Computed values

When a nanosheet of rhombohedral At₂FLa (space group R3m, rhombohedral) (3-layer stack) is calculated with PET-MAD-S 1.6+D3(BJ) (machine-learned potential), the energy of cleavage is 0.29 J/m².